DFT results

crystal & space group & case & theory & remark & result \\
\hline
paraelectric SnPS3 & - & (001) in-plane biaxial strain of -0.75% & PET-OMat-S (machine-learned potential) & - & ΔE vs. the undeformed cell 0.271 meV atom⁻¹; avg. in-plane stress (+ = tension) -0.243 GPa \\
Cd2HgF6 & P-3m1, #164 & (0001) in-plane biaxial strain of +3%, no out-of-plane cell relaxation & r2SCAN & doubtful & ΔE vs. the undeformed cell 14.52 meV atom⁻¹ \\
hexagonal diamond silicon & P63/mmc, #194 & (0001) in-plane biaxial strain of +1.2% & PBEsol & - & ΔE vs. the undeformed cell 3.894 meV atom⁻¹; avg. in-plane stress (+ = tension) 2.606 GPa \\
HfZr4Ti3Si8 & Pm, #6 & (001) in-plane biaxial strain of -1.5% & PET-MAD-S 1.6 (machine-learned potential) & - & ΔE vs. the undeformed cell 7.103 meV atom⁻¹; avg. in-plane stress (+ = tension) -4.713 GPa \\
Sn4S5Se2Te & Cm, #8 & (001) in-plane biaxial strain of +1.5% & PET-MAD-S 1.6 (machine-learned potential) & - & ΔE vs. the undeformed cell 3.359 meV atom⁻¹; avg. in-plane stress (+ = tension) 1.351 GPa \\
gallium arsenide (GaAs) & - & +0.8% [110] uniaxial strain & PBE+D3(BJ) & - & ΔE vs. the undeformed cell 0.485 meV atom⁻¹; σ_uniaxial (tensile > 0) 0.850 GPa \\
ordered Mg0.4Zn0.6O & Imm2, #44 & (010) in-plane biaxial strain of +3.6% & PBEsol & - & ΔE vs. the undeformed cell 21.14 meV atom⁻¹; avg. in-plane stress (+ = tension) 8.059 GPa \\
Ag2PbSnS4 & C2/m, #12 & uniaxial ε_[100] = +1.6%, ε_⊥ = 0 & PET-MAD-S 1.6 (machine-learned potential) & - & ΔE vs. the undeformed cell 1.381 meV atom⁻¹; σ_uniaxial (tensile > 0) 1.290 GPa \\
2H-CuInO2 & P63/mmc & +2% uniaxial strain along [0001] & AM05 & - & ΔE vs. the undeformed cell 3.787 meV atom⁻¹ \\
alumotantite (aluminum tantalate) & - & (001) in-plane biaxial strain of +0.5% & PET-MAD-S 1.6 (machine-learned potential) & - & ΔE vs. the undeformed cell 0.671 meV atom⁻¹; avg. in-plane stress (+ = tension) 2.143 GPa \\
PZT 50/50 (Pb2ZrTiO6) & Pmm2, #25 & (001) in-plane biaxial strain of +1% & MACE-MPA-0 (machine-learned potential) & - & ΔE vs. the undeformed cell 0.550 meV atom⁻¹; avg. in-plane stress (+ = tension) 0.519 GPa \\
SnPbSi2Ge4 & Fmm2, #42 & (001) in-plane biaxial strain of -3% & PET-MAD-S 1.6 (machine-learned potential) & - & ΔE vs. the undeformed cell 14.56 meV atom⁻¹; avg. in-plane stress (+ = tension) -3.083 GPa \\
antiperovskite Ca3SnO & Pm-3m, #221 & (001) in-plane biaxial strain of +1.5%, no out-of-plane cell relaxation & optB86b-vdW & - & ΔE vs. the undeformed cell 4.031 meV atom⁻¹; avg. in-plane stress (+ = tension) 2.023 GPa \\
KLaTe2 & R-3m, #166 & -1% [1-100] uniaxial strain & PBEsol & - & ΔE vs. the undeformed cell 0.512 meV atom⁻¹; σ_uniaxial (tensile > 0) -0.381 GPa \\
MgZn2O3 & Cmc21 & +3% biaxial strain in the (001) plane & rigid-ion Morse (force field) & - & ΔE vs. the undeformed cell 6.843 meV atom⁻¹; avg. in-plane stress (+ = tension) 0.660 GPa \\
ceria (CeO2) & Fm-3m & +1% biaxial strain in the (001) plane, other dimensions held & PBEsol & - & ΔE vs. the undeformed cell 3.234 meV atom⁻¹; avg. in-plane stress (+ = tension) 4.472 GPa \\
ScInAlN3 & Imm2, #44 & -1.5% [001] uniaxial strain & PBEsol & - & ΔE vs. the undeformed cell 2.974 meV atom⁻¹; σ_uniaxial (tensile > 0) -5.657 GPa \\
ordered InP0.6As0.4 & I-4m2, #119 & uniaxial ε_[100] = +1%, ε_⊥ = 0 & GFN1-xTB (tight binding) & - & ΔE vs. the undeformed cell 0.756 meV atom⁻¹; σ_uniaxial (tensile > 0) 0.923 GPa \\
ordered Mg0.5Zn0.5O & P-4m2, #115 & (001) in-plane biaxial strain of +1.5% & optB88-vdW & - & ΔE vs. the undeformed cell 1.741 meV atom⁻¹; avg. in-plane stress (+ = tension) 1.293 GPa \\
VSbO5 & Amm2, #38 & [001], [010] shear strain component = +4.5% & MACE-MPA-0 (machine-learned potential) & - & ΔE vs. the undeformed cell 0.779 meV atom⁻¹; shear stress 0.380 GPa \\
pyrite-type SnO2 & Pa-3 & -1% biaxial strain in the (111) plane & rigid-ion Morse (force field) & - & ΔE vs. the undeformed cell 3.088 meV atom⁻¹; avg. in-plane stress (+ = tension) -4.533 GPa \\
nevskite (BiSe) & P-3m1 & +1% biaxial strain in the (0001) plane & PBE+D3(BJ) & - & ΔE vs. the undeformed cell 1.258 meV atom⁻¹; avg. in-plane stress (+ = tension) 0.754 GPa \\
ScInGaAlO6 & R3 & +3% biaxial strain in the (0001) plane & PBE & - & ΔE vs. the undeformed cell 22.76 meV atom⁻¹; avg. in-plane stress (+ = tension) 11.14 GPa \\
tetragonal perovskite barium titanate & - & +2% [100] uniaxial strain & r2SCAN & - & ΔE vs. the undeformed cell 3.418 meV atom⁻¹; σ_uniaxial (tensile > 0) 4.183 GPa \\
Ta2Nb2WC5 & R-3m, #166 & (0001) in-plane biaxial strain of +2%, no out-of-plane cell relaxation & PBEsol & - & ΔE vs. the undeformed cell 19.65 meV atom⁻¹; avg. in-plane stress (+ = tension) 14.57 GPa \\
zinc selenide (ZnSe) & P4/nmm, #129 & (001) in-plane biaxial strain of +3% & PET-MAD-S 1.6+D3(BJ) (machine-learned potential) & - & ΔE vs. the undeformed cell 7.177 meV atom⁻¹; avg. in-plane stress (+ = tension) 1.656 GPa \\
Ge2SiN4 & P21/m & +2% biaxial strain in the (001) plane & MACE-MPA-0 (machine-learned potential) & - & ΔE vs. the undeformed cell 9.810 meV atom⁻¹; avg. in-plane stress (+ = tension) 6.368 GPa \\
Al2PAs & P3m1 & +0.75% biaxial strain in the (0001) plane & GFN1-xTB (tight binding) & - & ΔE vs. the undeformed cell 1.071 meV atom⁻¹; avg. in-plane stress (+ = tension) 1.044 GPa \\
Mo2SSe3 & P3m1 & -0.75% biaxial strain in the (0001) plane & SevenNet-0+D3(BJ) (machine-learned potential) & - & ΔE vs. the undeformed cell 1.556 meV atom⁻¹; avg. in-plane stress (+ = tension) -1.718 GPa \\
HfTiO4 & Pmn21 & +1.5% uniaxial strain along [010] & CHGNet 0.3.0 (machine-learned potential) & - & ΔE vs. the undeformed cell 0.383 meV atom⁻¹; σ_uniaxial (tensile > 0) 0.471 GPa \\
ordered AlAs0.5Sb0.5 & R3m, #160 & (0001) in-plane biaxial strain of +1.5% & LDA & doubtful & ΔE vs. the undeformed cell 4.562 meV atom⁻¹ \\
silica (SiO2) & Cc, #9 & -2.4% [010] uniaxial strain & PBEsol & - & ΔE vs. the undeformed cell 1.559 meV atom⁻¹; σ_uniaxial (tensile > 0) -1.024 GPa \\